Compound & Symmetry & Case & Method & Remark & Surface energy γ [J m⁻²] \\
\hline
Zr2NbSi2 & P4/mbm & (100) surface & DFT-r2SCAN & - & 2.43 \\
CdZn2Sn3N6 & I-42d & (110) surface & r2SCAN+rVV10 & - & 1.80 \\
cesium graphite(0001) & P6₂22 & - & DFT-r2SCAN & - & 0.23 \\
Cs₂RbYH₅F(101) & I4mm & - & DFT-r2SCAN & may be polar & 0.43 \\
HgGeSe & P21/m & (102) surface & r2SCAN+rVV10 & - & 0.38 \\
PtSbAs(001) & Pnma & - & DFT-r2SCAN & - & 0.86 \\
CuGe₂P₃(010) & Cc & - & DFT-r2SCAN & - & 0.88 \\
Mg2CdAs2 & Ibca & (110) surface & DFT-r2SCAN & - & 0.65 \\
PrNi₄Ru(110) & Cmmm & - & DFT-r2SCAN & - & 1.85 \\
CdBe4Te5 & I-4m2 & (100) surface & r2SCAN+rVV10 & - & 0.49 \\
Mg₃GeN(111) & Pm-3m & - & DFT-r2SCAN & - & 1.09 \\
Nb₃WIr₂Pt₆(103) & Pmm2 & - & DFT-r2SCAN & - & 2.42 \\